| Formula | Symmetry | Method | Remark | ΔEf [eV per atom] | observed |
|---|---|---|---|---|---|
| Ta2MoAu | Fm-3m | RPA@r²SCAN | - | 0.1 | - |
| Pb2BeMgP2As2 | P1, No. 1 | HSE06 hybrid DFT | - | -0.1 | - |
| WZrSe2Te2 | P-6m2, No. 187 | HSE06 hybrid DFT | doubtful: it includes the strain energy of another functional's geometry | -0.6 | - |
| In2AgCuSe2Te2 | P1, No. 1 | DFT-LDA | doubtful: it includes the strain energy of another functional's geometry | -0.3 | - |
| Al4AsSb3 | P3m1 | DFT-LDA | - | -0.2 | - |
| Cu2CdO3 | Pmmn, No. 59 | MACE-MPA-0 (machine-learned potential) | - | -0.8 | - |
| Sn2Al4Ca3 | P-62m, No. 189 | SCAN+rVV10 | - | -0.5 | - |
| InNiCu2 | P4/mmm, No. 123 | MACE-MPA-0 (machine-learned potential) | - | 0.0 | - |
| Au3KS2 | P-3m1, No. 164 | DFT (PBEsol) | - | -0.4 | - |
| LiNa2Sb | P63/mmc, No. 194 | mBEEF | - | -0.6 | - |
| IrRhPt10 | I4/mmm | MACE-MPA-0 (machine-learned potential) | - | 0.0 | - |
| ordered CdSnS0.5Se1.5 | Pmm2, No. 25 | r2SCAN meta-GGA | - | -0.5 | - |
| PdAu5 | R32, No. 155 | DFT (PBEsol) | - | 0.0 | - |
| GaSrP | P4/nmm, No. 129 | PBEsol+D3(BJ) | - | -0.7 | - |
| Mn4Ca2N2AsP | Amm2, No. 38 | DFT (PBEsol) | not the ground state | -0.8 | - |
| WPt3 | I4/mmm | DFT-LDA | - | -0.3 | - |
| Nb2Ta2CN | Pm, No. 6 | SCAN | doubtful: it includes the strain energy of another functional's geometry | -0.8 | - |
| Al2Zn2La | I4/mmm, No. 139 | DFT-LDA | doubtful: it includes the strain energy of another functional's geometry | -0.5 | - |
| CuTaHf | I4mm, No. 107 | TM | doubtful: it includes the strain energy of another functional's geometry | 0.1 | - |
| NaAgS | P-6m2 | DFT (PBEsol) | - | -0.5 | - |
| TiZr2C | P-6m2, No. 187 | DFT (PBEsol) | - | -0.5 | - |
| ordered GaAs0.2Sb0.8 | R3m, No. 160 | HSE06 hybrid DFT | - | -0.3 | - |
| calcium selenate | I-4, No. 82 | HSE06 hybrid DFT | - | -1.6 | CaSeO4 (phase not stated): formation enthalpy -1120 kJ/mol |
| Al6NiCo3Ti2 | I4mm, No. 107 | r2SCAN meta-GGA | - | -0.5 | - |
| Ca6Se5 | C2/m, No. 12 | DFT-LDA | doubtful: it includes the strain energy of another functional's geometry | -1.8 | - |
| Ti4Al3 | P6/mmm | DFT-LDA | - | -0.4 | - |
| NaLiS | F-43m | r2SCAN meta-GGA | - | -1.3 | - |
| Sn2Sb2Te3Se2 | Cm, No. 8 | PBEsol+D3(BJ) | - | -0.2 | - |
| CuNb2Hf2 | I4/mmm, No. 139 | HSE06 hybrid DFT | - | 0.0 | - |
| Al5Ti4Ta | P4/mmm, No. 123 | r²SCAN+rVV10 | doubtful: it includes the strain energy of another functional's geometry | -0.4 | - |
| Si3CO8 | C2, No. 5 | MS-PBEl | doubtful: it includes the strain energy of another functional's geometry | -2.2 | - |
| CaSr2S3 | P-3m1, No. 164 | SCAN | - | -2.5 | - |